{"formula": "magnesium and hafnium co-doped zinc blende AlN, 12.5 at.% Mg and 12.5 at.% Hf on the cation sublattice", "case": "0 GPa, Al₃₆Mg₆Hf₆N₄₈ quasirandom supercell, single configuration", "xc": "HSE06 on r²SCAN+rVV10 geometries", "remark": "not checked against measurements", "VBM position with the wurtzite VBM as zero, anion-aligned [eV]": 0.37, "E_CBM − E_CBM(wurtzite), aligned at the anions [eV]": -1.08}
{"formula": "amorphous Ga-Zn oxide (Ga:Zn = 5:1)", "case": "O atom (bonded to 3 Ga; 3.24 Å from the defect) at interstitial H (charge -1; as H on metal; nearest metals Ga at 1.5 Å, Ga at 2.7 Å, Ga at 2.8 Å, Ga at 3.2 Å and Zn at 3.4 Å)", "xc": "LAK on r²SCAN geometries", "remark": "such values missed their lab check; a learned potential made the glass; usually not the lowest form at this charge", "¹⁷O quadrupole coupling constant (C_Q) [MHz]": 5.58}